First-principles data

Formula  Symmetry  Theory  Result
hexagonal Cu₃Ca₂Si  No. 194  r²SCAN  Ca 3d PDOS at E_F (states/eV/Ca atom) 0.53; Cu 3d PDOS at E_F (states/eV/Cu atom) 0.097; Si 3p PDOS at E_F (states/eV/Si atom) 0.36
monoclinic Np₂LiF₈  No. 12  r²SCAN  mean atomic volume 15 Å3/atom
rhombohedral ZnNaHSe  No. 166  HSE06  calculated lowest direct bandgap 3.29 eV; calculated band gap with SOC 3.25 eV
Ag2Te3  Fdd2  HSE06  calculated bandgap energy 0.0 eV